Simulation summary

Calculations on substitutional S on the P site at the In-core 90° Shockley partial in indium monophosphide (InP) [#216] (Burgers vector 1/6⟨112⟩, line along ⟨110⟩, glide plane (111), core structure: glide set, with the double-period reconstruction, one defect per 16.7 Å of line) with DFT-r2SCAN (remark: this method missed its lab check in Si; includes the potential of a charged line, which depends on the cell) yield an E_b to the dislocation (q = +1, E_b > 0 attractive) of 0.54 eV.
With dielectric-dependent r²SCAN hybrid on r²SCAN geometries, we obtain for interstitial Zn at the Ga core of the 30° Shockley partial in GaSb [F-43m] (Burgers vector 1/6⟨112⟩, line along ⟨110⟩, glide plane (111), core structure: glide set, with its core atoms paired along the line, one defect per 17.3 Å of line) (remark: the same calculation in r2SCAN missed its lab check in Si; an electronic state is unsure) an E_b to the dislocation (q = 0, E_b > 0 attractive) of 0.78 eV.